First-principles data

When lanthanum disilicate (001)/iron (100) is calculated with r²SCAN+rVV10 (remark: carriers leaked into the film; an idealized interface; this method failed its lab check), the frozen-ion inverse interfacial capacitance is 0.3 m²/F and the excess equivalent oxide thickness Δt$_{eq}$ at fixed ionic positions is 0.1 Å.
We ran r²SCAN+rVV10 with HSE06 band edges on a Pm (0001)/silica (101) (P4$_1$2$_1$2) stack (remark: this method failed a lab check: a barrier's change between two metals on one substrate; 4f levels left out) and found that its φ$_{Bn}$ is 1.76 eV and its φ$_{Bp}$ is 5.79 eV.
When titanium (10$\bar{1}$0)/Ti$_2$InN (10$\bar{1}$0) is calculated with r²SCAN+rVV10, the work of interfacial separation is 3.06 J m-2, the shortest interfacial contact distance is 2.20 Å and the contact potential difference (CPD) is 0.10 eV.
When the junction between KNb$_{0.5}$Sb$_{0.5}$O$_3$ and PbZr$_{0.5}$Sn$_{0.5}$O$_3$ (substrate: KNb$_{0.5}$Sb$_{0.5}$O$_3$(001)) is calculated with a dielectric-dependent hybrid+SOC (remark: this method failed a lab check: barrier for electrons), the conduction band lineup (PbZr$_{0.5}$Sn$_{0.5}$O$_3$ measured from KNb$_{0.5}$Sb$_{0.5}$O$_3$) is -0.470 eV.
We ran r²SCAN+rVV10 with HSE06 band edges on a LiGa (110)/scandium vanadate (100) stack (remark: this method failed a lab check: a barrier's change between two metals on one substrate) and found that its φ$_{Bn}$ is 0.28 eV and its φ$_{Bp}$ is 3.86 eV.
We ran HSE06+SOC on the junction between indium antimonide and CdSe$_{0.3125}$Te$_{0.6875}$ (substrate: InSb(110)) (remark: this method failed a lab check: barrier for electrons) and found that its conduction band lineup (CdSe$_{0.3125}$Te$_{0.6875}$ measured from InSb) is 0.117 eV.
When the La$_{0.9}$Y$_{0.1}$O$_{1.5}$/4H-SiC interface is calculated with DFT-r2SCAN (remark: a learned potential made the glass), the insulator density is 5.864 g cm⁻³ and the electronic contribution to the insulator's dielectric constant is 4.096.
When P6/mmm AlB2(0001) on F-43m InSb(110) is calculated with r²SCAN+rVV10 (remark: this method failed a lab check: work of separation), the work of interfacial separation is 0.92 J m-2.
We ran HSE06 with r²SCAN's spin-orbit shift on phosphorene/titanium nitride bromide bilayer (remark: unreliable, as it has next to no gap) and found that its computed bandgap of TiNBr is 1.597 eV and its computed bandgap of phosphorene is 1.554 eV.
When Y$_3$Si$_5$(0001)/Si(111) contact with N dopant atoms on interfacial Si sites (1.3 × 10¹⁴ atoms per square centimeter) is calculated with DFT-HSE06 (remark: another sort of site lies lower; a lone dopant may differ; an idealized interface; the same calculation in r2SCAN failed its lab check), the interfacial segregation energy (Si bulk reference) is -1.85 eV, the ΔE$_{seg}$ (Y$_3$Si$_5$ bulk → interface) is -0.90 eV, the transfer energy from bulk Si to bulk Y$_3$Si$_5$ is -0.95 eV and the n-type SBH modulation by the interfacial dopant, relative to the undoped contact is 0.00 eV.
We ran r²SCAN with HSE06 band edges on a Ni$_3$Sn$_4$ contact on zinc oxide (0001) (remark: this method failed its lab check) and found that its φ$_{Bn}$ is 0.00 eV and its φ$_{Bp}$ is 2.49 eV.
When Fm-3m HoAs(100) on R-3m Al4C3(0001) is calculated with r²SCAN+rVV10 (remark: this method failed a lab check: work of separation), the work of interfacial separation is 0.82 J m-2.
When a hafnium diselenide (0001)/V$_2$MoO$_8$ (010) heterostructure is calculated with r²SCAN+rVV10 with HSE06 band edges, the valence band lineup (HfSe$_2$ measured from V$_2$MoO$_8$) is 1.78 eV and the conduction band lineup (HfSe$_2$ measured from V$_2$MoO$_8$) is 0.83 eV.
When cubic gallium nitride (110)/tetraindium tritelluride (010) is calculated with r²SCAN+rVV10, the work of interfacial separation is 0.65 J m-2, the shortest interfacial contact distance is 2.24 Å and the interface dipole Δ is 0.53 eV.
We ran HSE06+SOC on Si0.59375Ge0.40625/Si0.9375Sn0.0625 on Si0.71875Ge0.28125(001) and found that its conduction band lineup (Si$_{0.9375}$Sn$_{0.0625}$ measured from Si$_{0.59375}$Ge$_{0.40625}$) is -0.179 eV, its valence band lineup (Si$_{0.59375}$Ge$_{0.40625}$ measured from Si$_{0.9375}$Sn$_{0.0625}$) is 0.175 eV, its computed bandgap of Si$_{0.59375}$Ge$_{0.40625}$ is 0.967 eV and its computed bandgap of Si$_{0.9375}$Sn$_{0.0625}$ is 0.963 eV.
When germanium difluoride (011)/InGaSb$_2$ (100) [zincblende (110)] is calculated with r²SCAN+rVV10, the work of interfacial separation is 0.24 J m-2, the shortest interfacial contact distance is 2.38 Å and the interface dipole Δ is 0.09 eV.
We ran HSE06 with r²SCAN's spin-orbit shift on germanium monohydride/antimonene bilayer and found that its computed bandgap of antimonene is 1.466 eV and its computed bandgap of GeH is 1.952 eV.
When a La$_2$Ni$_3$ contact on gallium arsenide (110) is calculated with r²SCAN with HSE06 band edges (remark: this method failed its lab check), the φ$_{Bn}$ is 0.61 eV and the φ$_{Bp}$ is 0.62 eV.
When Zr$_5$Te$_6$ (11$\bar{2}$0)/Ba$_2$ZnAs$_2$ (010) is calculated with r²SCAN+rVV10, the shortest interfacial contact distance is 2.78 Å and the interface dipole Δ is 1.77 eV.
We ran a dielectric-dependent hybrid+SOC on Sr0.5Pb0.5ZrO3/SrSnO3 on SrSnO3(001) and found that its valence band lineup (Sr$_{0.5}$Pb$_{0.5}$ZrO$_3$ measured from SrSnO$_3$) is 1.504 eV, its computed bandgap of Sr$_{0.5}$Pb$_{0.5}$ZrO$_3$ is 4.153 eV and its computed bandgap of SrSnO$_3$ is 4.281 eV.
We ran a dielectric-dependent hybrid+SOC on the junction between BiAlO$_3$ and yttrium orthoaluminate (substrate: BiAlO$_3$(001)) and found that its valence band lineup (BiAlO$_3$ measured from YAlO$_3$) is 1.465 eV, its computed bandgap of BiAlO$_3$ is 2.973 eV and its computed bandgap of YAlO$_3$ is 7.903 eV.
When a titanium disilicide (021) (Cmcm)/calcium fluoride (111) stack is calculated with r²SCAN+rVV10 with HSE06 band edges (remark: this method failed a lab check: a barrier's change between two metals on one substrate), the φ$_{Bn}$ is 3.71 eV and the φ$_{Bp}$ is 5.78 eV.
When Ir(001) on LaGaO3(120) (orthorhombic perovskite structure) is calculated with r²SCAN+rVV10 (remark: the interface didn't stay intact), the interfacial spacing d is 1.48 Å.
We ran r²SCAN with HSE06 band edges on a Zr$_2$Ni contact on gallium nitride (10$\bar{1}$0) (remark: this method failed its lab check) and found that its φ$_{Bn}$ is 0.71 eV and its φ$_{Bp}$ is 2.44 eV.